DFT results

Crystal  Space group  Method  Remark  Enthalpy of formation [eV per atom]
CdGa3  No. 123  rSCAN  doubtful: it includes the strain energy of another functional's geometry  0.12
ZrSnTe4  No. 10  rev-vdW-DF2  -  -0.47
Ba2IrBiO6  No. 2  optB86b-vdW  doubtful: it includes the strain energy of another functional's geometry  -1.96
Sr2Au  Cmce  DFT (PBEsol)  -  -0.47
Ag9Cu  No. 123  r2SCAN meta-GGA  -  0.03
Na3TaS2Se2  No. 42  r2SCAN meta-GGA  -  -1.26
W3Ir  No. 223  BEEF-vdW  -  0.00
Cu2MnSiSe4  No. 42  DFT (PBEsol)  -  -0.29
Ba9Te2Se  No. 12  AM05  doubtful: it includes the strain energy of another functional's geometry  -0.81
HfTiCN  Pmma  HSE06 hybrid DFT  doubtful: it includes the strain energy of another functional's geometry  -1.17
Pt2AgIn  P4/mmm  HSE06 hybrid DFT  -  -0.44
RuPdNi2  No. 123  DFT (PBEsol)  -  0.20
ZrAsSe  No. 71  MACE-MPA-0 (machine-learned potential)  -  -1.07
TlGaF6  No. 148  PET-MAD-S 1.6 (machine-learned potential)  -  -2.46
Y6Al2O  No. 225  MS-B86bl  -  -0.79
Zr6N2O  P-31m  r2SCAN+rVV10  -  -1.62
NaLaTe2  No. 160  DFT (PBEsol)  -  -1.33
InGa3PSb3  Cm  MACE-MPA-0 (machine-learned potential)  -  0.03
Zr2Sn3S4Se6  No. 156  r2SCAN+D3(BJ)  -  -0.98
MoAlB4  P6/mmm  WC  doubtful: it includes the strain energy of another functional's geometry  -0.20
BaSrHgSb2  No. 36  HSE06 hybrid DFT  doubtful: it includes the strain energy of another functional's geometry  -0.98
LiSbS  No. 11  optB88-vdW  -  -0.85
ScZrIr2  Cmmm  r2SCAN meta-GGA  -  -1.01
CdHgO2  No. 59  r2SCAN+D3(BJ)  -  -0.78
AgIn3  No. 123  SG4  -  -0.01
ZrAuCuZn  No. 216  DFT (PBEsol)  -  -0.36
ZrNi5As  No. 123  HSE06 hybrid DFT  doubtful: it includes the strain energy of another functional's geometry  -0.36
Hf4Al2CN  No. 164  DFT (PBEsol)  -  -0.95
ZnAl2SnAs4  No. 121  r2SCAN meta-GGA  -  -0.45
NaLiBe2As2  P-3m1  RPA@r2SCAN  doubtful: it includes the strain energy of another functional's geometry  -0.56
LaZrGe  No. 129  HSE06 hybrid DFT  -  -0.74
TiRhZn  P4mm  r2SCAN meta-GGA  -  -0.58